NbN (P-6m2), Ge migration by the vacancy mechanism, on N's site, paired with a vacancy of N, rich limits set by the pure elements or spontaneous vacancies, ignoring other compounds by RPBE on r2SCAN geometries (remark: the same calculation in r2SCAN missed its lab check; a structure wasn't relaxed in its final electronic state; diffusion in real samples may be far faster) → Q with thermal equilibrium vacancies (Nb-rich limit) 4.99 eV, Q with thermal equilibrium vacancies (N-rich limit) 6.90 eV
gaseous MgCpH, name: (cyclopentadienyl)hydridomagnesium by G0W0@ωB97X-D3(BJ)//ωB97X-D3(BJ) (remark: not checked against measurements) → E$_{B}$ of occupied level 2 (numbered from the HOMO, degenerate levels grouped) 10.1 eV, E$_{B}$ of occupied level 3 (numbered from the HOMO, degenerate levels grouped) 13.3 eV, E$_{B}$ of occupied level 4 (numbered from the HOMO, degenerate levels grouped) 13.8 eV, E$_{B}$ of occupied level 5 (numbered from the HOMO, degenerate levels grouped) 14.0 eV, E$_{B}$ of occupied level 6 (numbered from the HOMO, degenerate levels grouped) 17.8 eV, E$_{B}$ of occupied level 7 (numbered from the HOMO, degenerate levels grouped) 18.2 eV
anatase TiO2 with 2 In for Ti and 1 W for Ti in 16 formula units, lowest arrangement found, stress-free, space group C2, the ideal anatase cell's axes a ≤ b by r2SCAN+rVV10 (remark: not checked against measurements) → a-axis length 3.808 angstrom, lattice parameter b 3.808 angstrom, unit-cell dimension c 9.765 angstrom, volume per formula unit 35.40 Å3, largest absolute difference between a cell angle and 90° 0.1 degrees
an O vacancy near the interface of amorphous ZrO2 on amorphous Al2O3, 0.0 Å into the amorphous Al2O3 from interface 1, at a site bonded to 2 Al + 1 Zr by HSE (remark: one site in one model) → total spin magnetic moment (q = +1) 1 Bohr magnetons, shortest Al···Al separation across the vacancy, charge state +1 3.44 angstrom, largest local magnetic moment by Hirshfeld analysis, on Zr, charge state +1 0.38 Bohr magnetons